First-principles data

Q: What does GGA-PBEsol give for the band of the Hf-O stretch of O bonded to C and Hf (mixed with the antisymmetric Hf-O stretch of O bonded to C and two Hf; one mode per cell) at the reacting site after the step O-H* + Hf(OMe)4 → O-Hf(OMe)3* + MeOH on hydroxylated monoclinic HfO2(-111), with 2.3 terminal OH and 2.3 bridging OH per nm² (1.3 nm² cell) (remark: the product may have lower forms)?
A: The ⟨d⟩ of the stretching bonds is 1.936 Å.

Task: estimate the r2SCAN meta-GGA result for N on O's site in amorphous In-Zn oxide (In:Zn = 5:1) (at an O site originally bonded to In at 2.04 Å, In at 2.07 Å, In at 2.11 Å, Fermi level at the conduction band minimum, against ½N2 and ½O2) (remark: a learned potential made the glass; not checked against measurements, and a related check on crystals missed; one site in one model).
Answer: defect formation energy, q = +1 4.60 eV and defect formation energy, q = -1 5.01 eV